Calculated properties

Calculations on the reaction Se-Se + H2O → Se-OH + H-Se of one molecule with one Se-Se bond in glassy As2Se3 (at one 2.36 Å bond picked as typical, with the attacked Se bonded to 1 Se and 1 As, and the leaving Se to 1 Se and 1 As at an angle of 108° to the bond, with the molecule beside it, before it reacts) with r2SCAN+rVV10 (remark: a learned potential made the glass) yield a distance from the attacked Se to the leaving Se of 2.37 Å, a distance from the attacked Se to the molecule's O of 3.07 Å, a distance from the molecule's O to the transferred H of 0.97 Å and a distance from the leaving Se to the transferred H of 3.90 Å.